Computed values

Compound, Space group, Functional, Result
InGa2PBi2, P3m1, DFT (PBEsol), elastic stiffness coefficient c33 89.90 GPa; elastic stiffness coefficient c44 16.54 GPa; ν (Hill average) 0.320; aggregate compressional wave velocity V_P 3.255 km s⁻¹; aggregate shear-wave velocity V_S 1.674 km s⁻¹; elastic Debye temperature θ_D 180.7 K
VNbCN, P4/nmm, DFT (PBEsol), elastic stiffness coefficient c33 584.8 GPa; elastic stiffness coefficient c44 138.5 GPa; ν (Hill average) 0.249; aggregate compressional wave velocity V_P 8.762 km s⁻¹; aggregate shear-wave velocity V_S 5.062 km s⁻¹; elastic Debye temperature θ_D 782.6 K
SrSiAs2, I-42d, HISS, elastic stiffness coefficient c33 48.18 GPa; elastic stiffness coefficient c44 24.57 GPa; ν (Hill average) 0.340; aggregate compressional wave velocity V_P 4.223 km s⁻¹; aggregate shear-wave velocity V_S 2.082 km s⁻¹; elastic Debye temperature θ_D 237.0 K
Al4NPAs2, P-42m, HSE12s, elastic stiffness coefficient c33 156.5 GPa; elastic stiffness coefficient c44 73.83 GPa; ν (Hill average) 0.258; empirical Vickers hardness estimate 8.913 GPa; aggregate compressional wave velocity V_P 7.258 km s⁻¹; aggregate shear-wave velocity V_S 4.144 km s⁻¹
HfRh4Zn2Si, P4/mmm, DFT (PBEsol), elastic stiffness coefficient c33 276.9 GPa; elastic stiffness coefficient c44 100.0 GPa; ν (Hill average) 0.326; aggregate compressional wave velocity V_P 5.440 km s⁻¹; aggregate shear-wave velocity V_S 2.766 km s⁻¹; elastic Debye temperature θ_D 385.2 K
CaY2Zn2Au, I4mm, DFT (PBEsol), elastic stiffness coefficient c33 90.68 GPa; elastic stiffness coefficient c44 37.35 GPa; ν (Hill average) 0.283; aggregate compressional wave velocity V_P 3.905 km s⁻¹; aggregate shear-wave velocity V_S 2.149 km s⁻¹; elastic Debye temperature θ_D 252.7 K
CsSbTe2, R3m, DFT (PBEsol), elastic stiffness coefficient c33 51.56 GPa; elastic stiffness coefficient c44 17.66 GPa; ν (Hill average) 0.279; aggregate compressional wave velocity V_P 2.916 km s⁻¹; aggregate shear-wave velocity V_S 1.615 km s⁻¹; elastic Debye temperature θ_D 159.3 K
RbScCdBr6, P312, DFT (PBEsol), elastic stiffness coefficient c33 11.86 GPa; elastic stiffness coefficient c44 5.39 GPa; ν (Hill average) 0.331; aggregate compressional wave velocity V_P 2.324 km s⁻¹; aggregate shear-wave velocity V_S 1.167 km s⁻¹; elastic Debye temperature θ_D 118.6 K
Cs2ZnTiTe4, I-42m, DFT (PBEsol), elastic stiffness coefficient c33 53.03 GPa; elastic stiffness coefficient c44 11.58 GPa; ν (Hill average) 0.266; aggregate compressional wave velocity V_P 2.544 km s⁻¹; aggregate shear-wave velocity V_S 1.436 km s⁻¹; elastic Debye temperature θ_D 145.0 K
HfZrN2O, I4mm, DFT (PBEsol), elastic stiffness coefficient c33 273.0 GPa; elastic stiffness coefficient c44 19.30 GPa; ν (Hill average) 0.383; aggregate compressional wave velocity V_P 5.985 km s⁻¹; aggregate shear-wave velocity V_S 2.608 km s⁻¹; elastic Debye temperature θ_D 338.9 K
Hf2RhAl3, R-3m, DFT (PBEsol), elastic stiffness coefficient c33 285.6 GPa; elastic stiffness coefficient c44 92.76 GPa; directionally averaged bare plasma frequency 3.794 eV; intraband plasma frequency ω_p (E ∥ ab) 3.406 eV; Drude plasma energy ħω_p along the c axis 4.470 eV; ρ × λ (directional average) 13.41 10⁻¹⁶ Ω m²
HfNbTiN3, P312, DFT (PBEsol), elastic stiffness coefficient c33 626.5 GPa; elastic stiffness coefficient c44 161.8 GPa; ν (Hill average) 0.254; aggregate compressional wave velocity V_P 7.400 km s⁻¹; aggregate shear-wave velocity V_S 4.251 km s⁻¹; elastic Debye temperature θ_D 636.6 K